Simulation summary

## an interstitial O2 molecule in amorphous InGaZnO4 of low density (5.24 g/cm³), at a site beside a void where it rests at charge 0 as a triplet O2 molecule, with O bonded to no metal, and O bonded to no metal
r2SCAN meta-GGA results
remark: a learned potential made the glass; not checked against measurements, and a related check on crystals missed; one site in one model; includes a lasting rearrangement of the glass
(0/2−) defect level below the bottom of the conduction band: 0.29 eV
(0/−) defect level below the bottom of the conduction band: 0.39 eV
(−/2−) defect level below the bottom of the conduction band: 0.19 eV

## V_O defect in amorphous In₂O₃, mean of the values at the individual sites
HSE06 hybrid DFT results
remark: a learned potential made the glass; not checked against measurements; the RPA puts such levels lower in energy; leaves out sites that trap nothing, so probably too deep for the whole film; some of its traps are shallow in r2SCAN, and may ionise in a larger cell
(2+/0) defect level below the bottom of the conduction band: -0.56 eV
depth of the ε(+2/0) transition level below the CBM, after any downhill hop at each charge: -0.79 eV
EC − ε(+2/0), both charge states at one site: -0.45 eV

## GaAl₇N₈ in Cm, tantalum interstitial (Taᵢ), ordered alloy
DD-RSH-CAM results
remark: a lower state may be missing; spin-orbit coupling matters here, and is left out; less sure for a partly filled d or f shell; an unsure finite-size correction; this method missed its lab check
(5+/3+) defect level below the bottom of the conduction band: 4.06 eV

## O_i defect in amorphous In-Ga-Zn oxide, cation ratio In:Ga:Zn = 2:1:3, at a site where it rests at charge 0 as a peroxide ion, with O bonded to Zn at 1.95 Å, Zn at 1.97 Å, Zn at 2.43 Å, and O bonded to Zn at 1.95 Å, In at 2.22 Å
DD-PBE0 results
remark: a learned potential made the glass; not checked against measurements, and a related check on crystals missed; one site in one model
(0/2−) defect level below the bottom of the conduction band: 1.06 eV
(0/2−) defect level above the top of the valence band: 1.97 eV

## oxygen vacancy in amorphous In–Ga–Zn–O (In:Ga:Zn = 10:1:1), number of atoms: 177, sample index: 4
DD-PBE0 results
remark: a learned potential made the glass; not checked against measurements
EC − ε(+2/0) with each charge state at its lowest-energy site: -0.36 eV

## oxygen vacancy in amorphous In–Ga–Zn–O (In:Ga:Zn = 3:1:2), O site coordinated to 3 In, mean of 3 sites
HSE06 hybrid DFT results
remark: a learned potential made the glass; not checked against measurements; the RPA puts such levels lower in energy; leaves out sites that trap nothing; some of its traps are shallow in r2SCAN, and may ionise in a larger cell
(2+/0) defect level below the bottom of the conduction band: -0.31 eV
depth of the ε(+2/0) transition level below the CBM, after any downhill hop at each charge: -0.41 eV
EC − ε(+2/0), both charge states at one site: -0.13 eV

## interstitial O in amorphous In-Zn oxide (In:Zn = 1:2), at a site where it rests at charge 0 as a peroxide ion, with O bonded to Zn at 2.04 Å, Zn at 2.05 Å, Zn at 2.11 Å, and O bonded to Zn at 2.01 Å, Zn at 2.02 Å
HISS results
remark: a learned potential made the glass; not checked against measurements, and a related check on crystals missed; one site in one model
(0/2−) defect level below the bottom of the conduction band: 0.56 eV
(0/2−) defect level above the top of the valence band: 2.34 eV

## one F atom replacing one O atom in amorphous In-Ga-Zn oxide (In:Ga:Zn atomic ratio 1:4:1), O site with d(O–Ga) = 1.91 Å, d(O–Zn) = 1.92 Å, d(O–In) = 2.44 Å in the defect-free cell
HSE06 hybrid DFT results
remark: a learned potential made the glass; not checked against measurements; one site in one model
(+/−) defect level below the bottom of the conduction band: -0.43 eV